Ag2CdSnTe3S (space group #8) by r²SCAN+rVV10 → ρ_calc 5.83 g cm⁻³, ΔE vs. competing phases 53 meV/atom, atomisation energy per atom 2.98 eV per atom
BaSc2O4 (space group #15) by r2SCAN meta-GGA → ρ_calc 4.94 g cm⁻³, ΔE vs. competing phases -1 meV/atom, atomisation energy per atom 6.67 eV per atom
ZrMoN2 (space group #194) by r2SCAN meta-GGA → ρ_calc 8.20 g cm⁻³, ΔE vs. competing phases 343 meV/atom, atomisation energy per atom 6.16 eV per atom, DOS at the Fermi level 0.26 per eV per atom
WCo7 (space group #187) by r2SCAN meta-GGA → ρ_calc 11.17 g cm⁻³, ΔE vs. competing phases 161 meV/atom, atomisation energy per atom 4.97 eV per atom, DOS at the Fermi level 0.96 per eV per atom
Ba4SnS5 (space group #166) by r²SCAN+rVV10 → ρ_calc 4.43 g cm⁻³, ΔE vs. competing phases 65 meV/atom, atomisation energy per atom 4.77 eV per atom
Sc2AsS (space group #166) by r2SCAN meta-GGA → ρ_calc 4.27 g cm⁻³, ΔE vs. competing phases 6 meV/atom, atomisation energy per atom 5.34 eV per atom, DOS at the Fermi level 0.37 per eV per atom
Ca2SiB2O7 (space group P-421m) by r2SCAN meta-GGA → ρ_calc 3.31 g cm⁻³, ΔE vs. competing phases -1 meV/atom, atomisation energy per atom 6.50 eV per atom
Tl2NpF6 (space group #15) by r2SCAN meta-GGA → ρ_calc 8.07 g cm⁻³, ΔE vs. competing phases -11 meV/atom, atomisation energy per atom 4.65 eV per atom
NaBeAs (space group #129) by r2SCAN meta-GGA → ρ_calc 3.45 g cm⁻³, ΔE vs. competing phases 24 meV/atom, atomisation energy per atom 3.10 eV per atom [experimental value: NaBeAs (Ni2In type, P63/mmc): density 3.16 g/cm³ (directly measured density)]
Fe3Co (space group P63/mmc) by r2SCAN meta-GGA → ρ_calc 8.01 g cm⁻³, ΔE vs. competing phases 230 meV/atom, atomisation energy per atom 4.58 eV per atom, DOS at the Fermi level 0.69 per eV per atom
Sr23YZr4O32 (space group Cmmm) by r2SCAN meta-GGA → ρ_calc 4.78 g cm⁻³, ΔE vs. competing phases 40 meV/atom, atomisation energy per atom 5.81 eV per atom, DOS at the Fermi level 0.13 per eV per atom
Ba2O (space group #166) by r²SCAN+rVV10 → ρ_calc 4.96 g cm⁻³, ΔE vs. competing phases 138 meV/atom, atomisation energy per atom 4.18 eV per atom, DOS at the Fermi level 0.64 per eV per atom
CuAlP2S6 (space group #14) by r²SCAN+D4 → ρ_calc 2.86 g cm⁻³, ΔE vs. competing phases -4 meV/atom
LaGd15Bi16O48 (space group #146) by r2SCAN meta-GGA → ρ_calc 8.60 g cm⁻³, ΔE vs. competing phases 83 meV/atom, atomisation energy per atom 5.42 eV per atom
MgTi35 (space group P-6m2) by r2SCAN meta-GGA → ρ_calc 4.51 g cm⁻³, ΔE vs. competing phases 37 meV/atom, atomisation energy per atom 4.57 eV per atom, DOS at the Fermi level 0.82 per eV per atom
Tl2AsF5 (space group #8) by r²SCAN+rVV10 → ρ_calc 7.03 g cm⁻³, ΔE vs. competing phases 12 meV/atom, atomisation energy per atom 3.61 eV per atom